Simulation summary

non-crystalline In–Ga–Zn oxide with [In]:[Ga]:[Zn] = 3:2:1, O atom (bonded to 2 In and 2 Ga; 3.90 Å from the defect) at interstitial H (charge +1; as a hydroxyl; nearest metals Zn at 2.3 Å, Ga at 2.4 Å, In at 2.6 Å, Ga at 3.0 Å and In at 3.0 Å) / HSE06 on r2SCAN geometries (remark: such values missed their lab check; a learned potential made the glass) / C_Q(¹⁷O): -2.04 MHz
adsorbed Hf atom (Hf_ad) on free-standing monolayer 1T-SnS2 / r2SCAN+rVV10 with spin–orbit coupling (remark: depends on the cell's size; the adatom has sunk in, nearly as a split interstitial; the same atoms are lower as another defect; such values missed their lab check) / (1+/0) CTL above the VBM: 1.43 eV / donor ionization energy (1+/0): 0.53 eV / (+1/0) charge transition level relative to the vacuum level: -5.68 eV
elemental silicon-I, substitutional bismuth neighboring an interstitial carbon atom, total magnetic moment 1 μB for q = 0 and 0 μB for q = -1 / r²SCAN (remark: such values missed their lab check) / photoluminescence linewidth at 0 K for recombination of a conduction-band electron with the defect in charge state 0: 0.10 eV / photoluminescence linewidth at 0 K for recombination of a valence-band hole with the defect in charge state -1: 0.11 eV
non-crystalline In–Ga–Zn oxide with [In]:[Ga]:[Zn] = 1:3:6, O atom (bonded to 2 Ga and 1 Zn; 2.84 Å from the defect) at interstitial H (charge -1; as H on metal; nearest metals Zn at 1.6 Å, In at 2.2 Å, Zn at 2.6 Å, Ga at 2.7 Å and Ga at 3.1 Å) / r²SCAN (remark: such values missed their lab check; a learned potential made the glass; usually not the lowest form at this charge; includes a lasting rearrangement of the glass) / C_Q(¹⁷O): 5.63 MHz / asymmetry parameter of the nuclear quadrupole interaction: 0.76
rearranged form of bare monoclinic HfO2(001), then modified (O replaced by 2 Cl: 0.9 per nm²), recoil ejection of Cl from the surface, kick along the outward normal to the Cl atom, which has 1 Cl-Hf bond to the surface and is outermost, 1.06 nm² cell at 0 K / PBEsol on r2SCAN geometries (remark: not checked against measurements) / E_removal (neutral Cl to infinite separation, unrelaxed): 5.72 eV
elementary step CH3OH* → CH3O* + H* on PF3-covered Ir(111) with 2.9 preadsorbed PF3 per nm², simulation cell of 1.03 nm² in the surface plane / r2SCAN+rVV10//rev-vdW-DF2 (remark: the same calculation in rev-vdW-DF2 missed its lab check on clean surfaces' barriers) / energy barrier for the surface reaction from the adsorbed initial state: 0.80 eV / transition-state energy relative to the separately adsorbed products: 0.63 eV / E_TS(covered) − E_TS(clean), both relative to the gas phase: 0.01 eV
SiH3(NiPr2) on pristine cubic (bixbyite) In2O3(111), molecular adsorption, coverage 0.56 nm⁻² / r2SCAN+rVV10 (remark: not checked against measurements; at best metastable, as a reacted form is lower in r2SCAN+rVV10) / electronic adsorption energy ΔE_ads, exothermic negative: -1.28 eV
amorphous Ga-Zn oxide (Ga:Zn = 2:1), Ga atom (bonded to 4 O; 2.65 Å from the defect) at an O vacancy with one H 2.2 Å away (charge -1; as H on metal; the missing O was bonded to 2 Ga and 1 Zn; the metals nearest to the vacant site are Ga at 1.2 Å, Zn at 1.9 Å, Ga at 2.4 Å, Ga at 2.7 Å and Zn at 3.1 Å) / HSE06 on r2SCAN geometries (remark: such values missed their lab check; a learned potential made the glass; metals trap two of the electrons) / C_Q (e²qQ/h) of ⁷¹Ga: 19.7 MHz
chlorine loss from adsorbed SiH3Cl (SiH3Cl* → SiH3* + Cl*) on the Si-terminated C54-TiSi2(111) slab carrying 4.4 preadsorbed CH3CH(CH3)O/nm², simulation cell of 1.36 nm² in the surface plane / RPBE//rev-vdW-DF2 (remark: the layer has a lower arrangement that the search missed; the saddle has no imaginary mode on a rigid slab; the surface itself rearranges; counts from the reactant's rearranged layer; the top may be too high, as its layer is in a higher form than the reactant's; the search may have missed a lower arrangement of the layer; further bonds break past the saddle) / saddle-point energy with respect to the gaseous reactant: 1.68 eV / E_TS(covered) − E_TS(clean), both relative to the gas phase: 1.05 eV
oxidative addition Rh(CH2CHCH2)(CO)(g) + SiH2Cl2(g) → Rh(CH2CHCH2)(SiH2Cl)Cl(CO)(g) / transition-state theory with Eckart tunneling on ωB97M-V//ωB97X-D3(BJ) (remark: this method missed its lab check on rates; part of the path wasn't followed, so the barrier may be higher; a lower saddle may exist; overstated, as the saddle lies below the reactants; may be far slower at low pressure) / log10 of the fraction of collisions leading to reaction at 100 °C (high-pressure limit): 0.0 / log10 of the fraction of collisions leading to reaction at 200 °C (high-pressure limit): -0.3 / log10 of the fraction of collisions leading to reaction at 300 °C (high-pressure limit): -1.0 / log10 of the fraction of collisions leading to reaction at 400 °C (high-pressure limit): -1.7
a shorted capacitor of polar (Pca21) HfO2 (001) between W(110) electrodes, 8 cation planes thick, bcc W strained to fit the film, abrupt single-domain model, polarization counted from cubic fluorite, with 1/2 H added for each outermost cation at its top interface, polarized away from the top interface / PBEsol on r2SCAN+rVV10 geometries (remark: not checked against measurements) / out-of-plane E-field in the film (negative if depolarizing): 1.7 MV/cm
bare (10-10)-oriented AlN surface, ordered monolayer of the thiol C11H24S (R-SH → RS* + H*, R = undecyl, H* on a surface anion) / rev-vdW-DF2 (remark: this kind of calculation missed its lab check) / SAM packing density with the lowest energy per adsorbate (2.59 vs 3.24 vs 4.32): 3.24 molecules/nm²
elemental ruthenium [P63/mmc, No. 194], fully relaxed (11-20)[0001] shear deformation / r²SCAN / Cauchy shear stress at 1.4% shear strain: 2.78 GPa / Cauchy shear stress at 3.5% shear strain: 6.87 GPa / Cauchy shear stress at 7% shear strain: 13.2 GPa / Cauchy shear stress at 10.5% shear strain: 17.8 GPa
amorphous SiO2 with 4.1 OH per nm², band of the torsion of OH bonded to Si (one mode per cell) at the reacting site after the step O-H* + O-Hf(OH)3* → (O)2Hf(OH)2* + H2O (earlier: HfCl4 binds at O-H and loses Cl as HCl, then H2O replaces the grafted group's Cl with OH, releasing HCl (three times)), 1.5 nm² cell / r2SCAN+rVV10 (remark: such values missed their lab check in r2SCAN+rVV10; one small patch, and a learned potential made the glass; the product may have lower forms) / harm. freq.: 841 cm⁻¹ / harmonic wavenumber after deuteration (H → D): 615 cm⁻¹
4H-carborundum, phosphorus atom occupying a carbon lattice site neighboring a vanadium atom occupying a silicon lattice site, most favourable atomic arrangement for each defect charge / HSE (remark: not checked against measurements) / Ω_rel at q = 0: 15.0 Å3 / dE_f/dε for biaxial strain in the (001) plane, tension positive, q = 0: -498 meV/% / ∂E_form/∂ε for [100] uniaxial loading with free lateral relaxation, tensile strain positive, charge 0: -197 meV/%
bare wurtzite ZnO(10-10), surface Zn atom (bonded to 3 O, and to I of the adsorbate; level with the adsorbate-free surface's top heavy atom) beside reacted SiH2I2 (split into H2ISi (on O and Zn) and I (on Zn)), coverage 0.75 per nm² / PBEsol ΔSCF on r2SCAN+rVV10 geometries (remark: its lab check passed, but had no case like this; its calibration, in a metal, may not carry over; other products may be lower) / Zn 2p3/2 binding energy (referenced to the vacuum level of the adsorbate-free surface, calibrated to one measured line): 1026.36 eV
diffusion of the interstitial N along the coincidence interface of Al3Sc(111) with two sheets of graphene, lattice-matched at 3:16 surface cells with a 30° twist, mismatch strain of 1.8% and 1.8% taken up by graphene / RPBE+D4 (remark: the same calculation in r2SCAN missed its lab check; an idealized interface) / segregation energy relative to the same defect in bulk Al3Sc (negative = favourable): -0.59 eV
platinum dialuminide [Fm-3m, No. 225], vacancy-mediated migration of germanium, Al-site substitutional–vacancy pair, vacancy also on the Al site / r²SCAN (remark: not checked against measurements) / solute–vacancy binding energy (positive = attractive): 0.19 eV
protolytic elimination of HCl from MoOCl4 + HBr to form MoOBrCl3 in the gas phase / PW6B95-D3(BJ)//ωB97X-D3(BJ) (remark: the same calculation in ωB97M-V missed its lab check on activation energies) / enthalpy of the singlet transition state relative to the separated reactants at 298 K: 32.1 kJ mol⁻¹
alpha-aluminum(III) oxide [R-3c, No. 167], gallium atom occupying an aluminum lattice site neighboring a nitrogen atom occupying an oxygen lattice site, charge 0, spin 1/2, about C1 symmetry, nucleus: Al with 5 O at 1.84 to 2.02 Å and 1 N at 2.03 Å, 2.03 Å from the atom with the most spin / DD-PBE0 on HSE06 geometries (remark: the isotropic part lacks core polarization) / isotropic component of the aluminum-27 hyperfine interaction: 3.00 MHz / ²⁷Al dipolar hyperfine coupling b (A_∥ = a_iso + 2b): 3.65 MHz
indium zinc oxide (amorphous, 1 In per 2 Zn), O atom (bonded to 1 In and 3 Zn; 3.55 Å from the defect) at an O vacancy holding one H (charge -1; as H on metal; the missing O was bonded to 4 Zn; nearest metals Zn at 1.8 Å, Zn at 1.8 Å, Zn at 2.0 Å, Zn at 2.1 Å and Zn at 2.9 Å) / r²SCAN (remark: such values missed their lab check; a learned potential made the glass; it may ionize in a larger cell; metals trap two of the electrons, and in HSE06 such forms are almost never as stable as charge +1) / C_Q(¹⁷O): -0.97 MHz / asymmetry parameter of the nuclear quadrupole interaction: 0.86
cubic gallium monophosphide, tellurium atom occupying a phosphorus lattice site neighboring an interstitial hydrogen atom, most favourable atomic arrangement for each defect charge / HSE (remark: not checked against measurements) / change in defect formation energy at -1.5% volumetric strain under hydrostatic deformation, charge state 0: 148 meV / change in defect formation energy at +1.5% volumetric strain under hydrostatic deformation, charge state 0: -144 meV / formation energy at -2% (001) biaxial strain relative to the unstrained crystal, q = 0: 228 meV / formation energy at +2% (001) biaxial strain relative to the unstrained crystal, q = 0: -217 meV / change in defect formation energy at -1% strain under uniaxial stress along [110], charge state 0: 53 meV / change in defect formation energy at +1% strain under uniaxial stress along [110], charge state 0: -56 meV
surface reaction AlCl2* + CuCl* → AlCl3* + Cu* on an Al/Cu-terminated θ-CuAl2(101) slab / harmonic transition-state theory on RPBE//rev-vdW-DF2 (remark: only an estimate, as no saddle converged) / log10 of the site-normalized forward rate constant in s⁻¹ at unit coverages, 200 °C: 6.8 / log10 of the site-normalized forward rate constant in s⁻¹ at unit coverages, 300 °C: 7.8 / log10 of the site-normalized forward rate constant in s⁻¹ at unit coverages, 400 °C: 8.5 / log10 of the reverse rate constant in s⁻¹ at 300 °C, per site at unit coverages: 6.3
Ti diffusion along the coincidence interface of Ru(0001) with Ti-terminated TiN(111), 16:13 heterointerface supercell, azimuthal angle 13.9°, misfit strain of 0.3% and 0.3% accommodated in TiN / RPBE (remark: the same calculation in r2SCAN missed its lab check; an idealized interface) / segregation energy from the energetically most favorable site in bulk ruthenium (negative if exothermic): -0.18 eV
columbium [Im-3m, No. 229], interstitial palladium atom / RPBE on r2SCAN geometries (remark: not checked against measurements) / solution energy of Pd relative to bulk Pd: 2.48 eV
aqueous-phase reaction of OH⁻ with Ge(GeH3)2F-GeH3 (Ge cluster model) that breaks the Ge-Ge bond, 3 additional explicit water molecules, 1 M etchant, associative mechanism / ωB97M-V/SMD//B3LYP-D4 (remark: this method missed its lab check) / G(reactant complex) − G(separated reactants) at 25 °C: 23.6 kJ mol⁻¹ / free energy of intermediate 1 (adduct) at 25 °C with respect to the separated reactants: -10.1 kJ mol⁻¹ / Gibbs energy of the 2nd intermediate with respect to the infinitely separated reactants at 25 °C (bond ruptured, new group attached to the centre): 56.5 kJ mol⁻¹ / free energy of the third activated complex (H transfer) relative to the sum of the individual reactant free energies at 25 °C: 83.7 kJ mol⁻¹ / free energy of the product complex with respect to the isolated reactants at 25 °C: 8.8 kJ mol⁻¹
thermal ALD of MoSi2 on Si-terminated hexagonal MoSi2(10-11) from Mo(PF3)6, then SiCl4, then H2, doses: 10 Pa for 2 s then 100 Pa for 10 s then 100 Pa for 10 s, with 5 s purges / a mean-field microkinetic model on r2SCAN+rVV10//rev-vdW-DF2 (worse than guessing on published processes) (remark: this model missed its lab check; no growth of MoSi2; that may be false, as this functional puts deposition too far uphill) / net per-cycle Mo growth at 400 °C: 0.00 atoms/nm² / net per-cycle Si growth at 400 °C: 0.00 atoms/nm²
elementary step CH3CH2I* → CH2CH2I* + H* on CO-covered Rh(111) with 9.9 preadsorbed CO per nm², simulation cell of 1.01 nm² in the surface plane / r2SCAN+rVV10//rev-vdW-DF2 (remark: the same calculation in rev-vdW-DF2 missed its lab check on clean surfaces' barriers; the slab's lower magnetic state isn't used) / energy barrier for the surface reaction from the adsorbed initial state: 1.26 eV / transition-state energy relative to the separately adsorbed products: 0.53 eV / saddle-point energy with respect to the gaseous reactant: 0.08 eV / E_TS(covered) − E_TS(clean), both relative to the gas phase: 1.44 eV
c-boron nitride, nitrogen antisite on the boron site, μ_tot(q = -1) = 1 μB, μ_tot(q = -2) = 0 μB, q = -2 in a metastable atomic configuration / HISS (remark: such values missed their lab check) / E(q = -1, R_eq of q = -2) − E(q = -1, R_eq of q = -1): 0.81 eV / S_HR in charge state -1, from the geometry of charge state -2: 8.3 / ħΩ (charge -1, -1/-2 configuration coordinate): 90 meV / E(q = -2, R_eq of q = -1) − E(q = -2, R_eq of q = -2): 1.00 eV / S_HR in charge state -2, from the geometry of charge state -1: 9.9 / ħΩ (charge -2, -1/-2 configuration coordinate): 95 meV
amorphous In-Ga oxide (In:Ga = 3:1), O atom (of a hydroxyl; neighbours In at 2.13 Å (which has 6 O), Ga at 2.20 Å (5 O), In at 2.25 Å (6 O); H at 0.974 Å; 0.97 Å from the defect) at interstitial H (charge +1; as a hydroxyl; nearest metals Ga at 2.2 Å, In at 2.6 Å, In at 2.6 Å, In at 2.7 Å and In at 2.7 Å) / r2SCAN with half a core hole (remark: such values missed their lab check; a learned potential made the glass) / E_onset(with defect) − E_onset(without defect) for the same atom's O K-edge absorption: 2.21 eV / ΔE_centroid (O K-edge XAS, relative to the same atom without the defect): 1.61 eV
Co/Ti(0001) (single adatom, B step, triangular microfacet) / transition-state theory on RPBE with PBEsol's prefactor (remark: the same calculation in r2SCAN+rVV10 missed its lab check on barriers; the prefactor is assumed, and may be tenfold off; only a scale, as the barrier is under 3 kT) / hopping rate per path along the step edge, at its foot, at 250 °C: 2.5e+11 s⁻¹ / hopping rate per path along the step edge, at its foot, at 400 °C: 4.3e+11 s⁻¹
Cu2O(111) (clean surface), O atom (bonded to C, and to Cu of the surface; accepting an H bond from O) of intact adsorbed acetylacetone (enol), adsorbate coverage of 0.81 per nm² / r2SCAN ΔSCF on r2SCAN+rVV10 geometries (remark: its lab check passed, but had no case like this; another termination may be more stable; the surface is metastable, as it has a lower form; includes a rearrangement of the slab) / initial-state O 1s chemical shift referenced to the substrate signal: 0.51 eV